Task: estimate the rev-vdW-DF2 result for an ordered monolayer of the sulfonic acid C10H5F17O3S (R-SO3H → RSO3* + H*, R = 1H,1H,2H,2H-perfluorodecyl, H* on a surface anion) on bare (101)-oriented anatase TiO₂ substrate (3.45 molecules per nm², 2 per cell) (remark: this kind of calculation missed its lab check).
Answer: monolayer thickness (from the uncoated surface's top atom to the molecules', not counting H) 14.8 Å

Q: What does rev-vdW-DF2 give for an ordered monolayer of the thiol C4H10S (R-SH → RS* + H*, R = butyl, H* on a surface anion) on adsorbate-free hexagonal-phase La₂O₃(0001) (4.99 molecules per nm², 2 per cell) (remark: this kind of calculation missed its lab check; includes a rearrangement of the surface)?
A: The monolayer thickness (from the uncoated surface's top atom to the molecules', not counting H) is 6.6 Å.